{"compound": "amorphous Ga2O3", "system": "Ga atom (bonded to 4 O at 1.83 to 1.90 Å), defect-free, quenched sample 2", "method": "r²SCAN", "remark": "such values missed their lab check; a learned potential made the glass", "⁷¹Ga quadrupole coupling constant (C_Q) [MHz]": -18.1, "quadrupolar asymmetry parameter ηQ": 0.33}